InGaZnO4 (P2/m, No. 10), Li–vacancy complex (Li_{Zn}–V_{In}), with its cations ordered, on the In site with 6 O neighbours at a mean 2.19 Å, net spin 2 μB at charge -2 and 1 μB at charge -3; DD-r²SCAN (remark: one charge is never the lowest (negative U); the pair isn't bound at some charges); (-2/-3) triple acceptor level above the valence band 2.13 eV; (-2/-3) triple acceptor level below the conduction band 1.95 eV
CN on Se's site in free-standing monolayer 2H-MoSe2; rev-vdW-DF2 (remark: such values missed their lab check); (+1/0) donor level above the valence band 0.66 eV; (+1/0) donor level below the conduction band 0.83 eV; (+1/0) transition level referenced to vacuum -4.87 eV; (0/-1) acceptor level above the valence band 1.47 eV; (0/-1) acceptor level below the conduction band 0.02 eV; (0/-1) transition level referenced to vacuum -4.06 eV
zinc blende BP, interstitial Si (Si_{i}); r²SCAN with HSE06 band edges (remark: a lower state may be missing; an unsure finite-size correction); (+2/0) transition level above the valence band 0.85 eV; (+2/0) transition level below the conduction band 1.11 eV
2H-MoS2, interstitial W (W_{i}); DD-RSH-CAM (remark: a lower state may be missing; spin-orbit coupling matters here, and is left out; less sure for a partly filled d or f shell; this method missed its lab check); (+3/+2) triple donor level above the valence band 0.39 eV; (+3/+2) triple donor level below the conduction band 1.07 eV
monoclinic HfO2, Hf-site Sr (Sr_{Hf}), net spin 2 μB at charge +2 and 1 μB at charge +1, in a metastable form at charge +2; DD-r²SCAN (remark: the host itself traps this carrier about as well); (+2/+1) double donor level above the valence band 0.75 eV; (+2/+1) double donor level below the conduction band 5.84 eV
free-standing 1T-ZrS2 monolayer with N at the S site; rev-vdW-DF2 (remark: a shallow level, mostly set by the cell's size; depends on the cell's size; one charge is never the lowest in HSE06 (negative U); such values missed their lab check); (0/-1) acceptor level above the valence band 0.18 eV; (0/-1) acceptor level below the conduction band 0.96 eV; (0/-1) transition level referenced to vacuum -6.42 eV
Cr_W+V_S defect complex in free-standing 2H-WS2 single layer; r²SCAN+rVV10 (remark: such values missed their lab check); (+1/0) donor level above the valence band -0.22 eV; (+1/0) donor level below the conduction band 2.19 eV; (+1/0) transition level referenced to vacuum -6.17 eV; (0/-1) acceptor level above the valence band 1.02 eV; (0/-1) acceptor level below the conduction band 0.96 eV; (0/-1) transition level referenced to vacuum -4.93 eV
excess Cu atom in non-crystalline ZrO2, mean over cells' lowest sites; HSE06 on r²SCAN geometries (remark: not checked against measurements; a learned potential made the glass); (+2/+1) double donor level above the valence band 2.56 eV